First-principles data

Ca2Au3Ga in #8 by DFT-HSE06 -> formation energy -0.7 eV/atom
Ti3S in R-3c by PET-OMat-S (machine-learned potential) -> formation energy -0.6 eV/atom
YSc2InN4 in #47 by DFT-r2SCAN -> formation energy -1.5 eV/atom
FrBiF6 in #148 by rVV10 -> formation energy -2.3 eV/atom
ordered Ta0.5Nb2.5Si2 in #83 by optB88-vdW -> formation energy -0.6 eV/atom
Hf2ZrTiN4 in P3m1 by WC (remark: doubtful: it includes the strain energy of another functional's geometry) -> formation energy -1.9 eV/atom
Ca2CuNiIn4 in #38 by DFT (LDA) (remark: doubtful: it includes the strain energy of another functional's geometry) -> formation energy -0.4 eV/atom
Mg2Hg4Se5S in #8 by DFT-HSE06 -> formation energy -0.7 eV/atom
Ti3Zn2CuGa6 in #12 by SOGGA11 -> formation energy -0.4 eV/atom
Mo4CuGa in #97 by TPSS (remark: doubtful: it includes the strain energy of another functional's geometry) -> formation energy 0.2 eV/atom
SrCoSi6 in #123 by PET-OMat-S (machine-learned potential) -> formation energy -0.2 eV/atom
ZrRhAl5 in #123 by DFT-HSE06 -> formation energy -0.8 eV/atom
chalcopyrite AgAlS2 by PET-MAD-S 1.6 (machine-learned potential) -> formation energy -0.9 eV/atom
TaOI2 in #12 by r2SCAN+D3(BJ) -> formation energy -1.6 eV/atom
Ag2CdO4 in I41/a by r2SCAN+D3(BJ)-ATM (remark: doubtful: it includes the strain energy of another functional's geometry) -> formation energy -0.5 eV/atom
Ag2CuGaF6 in #12 by SevenNet-l3i5 (machine-learned potential) -> formation energy -1.7 eV/atom